DFT results

formula & symmetry & functional & calculated least direct gap [eV] \\
\hline
rhombohedral Rb$_2$Ac$_2$SeS$_3$ & #160 & r²SCAN+rVV10 & 3.09 \\